{"compound": "K1 O2 Rb1", "space_group": "Imm2", "method": "HSE", "volume per atom [Å3/atom]": 21}
{"compound": "Hg5 Ir2", "space_group": "C2/m", "method": "GGA-PBEsol", "volume per atom [Å3/atom]": 22}
{"compound": "Co1 Mg4", "space_group": "I4/m", "method": "r²SCAN", "volume per atom [Å3/atom]": 18}
{"compound": "B1 Ba1 Ca1 F1 O3", "space_group": "P-6", "method": "r²SCAN", "volume per atom [Å3/atom]": 15}
{"compound": "La2MoWN6", "space_group": "Pm", "method": "WC", "volume per atom [Å3/atom]": 13}
{"compound": "Ba3BrCl5", "space_group": "Amm2", "method": "r²SCAN+D3(BJ)-ATM", "volume per atom [Å3/atom]": 30}
{"compound": "Cs2 F5 O1 Ta1", "space_group": "I4mm", "method": "GGA-PBEsol", "volume per atom [Å3/atom]": 21}
{"compound": "Ag2 Cu2 La1 Mg1", "space_group": "P-3m1", "method": "GGA-PBEsol", "volume per atom [Å3/atom]": 19}
{"compound": "YZn6Sb", "space_group": "P4/mmm", "method": "optPBE-vdW", "volume per atom [Å3/atom]": 20}
{"compound": "Al1 As2 In3 Sb2", "space_group": "R3m", "system": "biaxial ε∥ = -2.4%, (0001) plane", "method": "HSE", "volume per atom [Å3/atom]": 29}
{"compound": "Ru1 V7", "space_group": "Im-3m", "method": "LDA", "volume per atom [Å3/atom]": 13}
{"compound": "Al1 Ge1 Hf2 Si1", "space_group": "Imm2", "method": "optPBE-vdW", "volume per atom [Å3/atom]": 18}